{"compound": "Sc11Ni4Al9", "space_group": "Cmmm", "method": "DFT (r2SCAN)", "interband ε2 (0.5 eV)": 53, "interband ε2 (0.75 eV)": 38, "interband ε2 (1 eV)": 33, "interband ε2 (1.25 eV)": 29, "interband ε2 (1.5 eV)": 27, "interband ε2 (2 eV)": 21}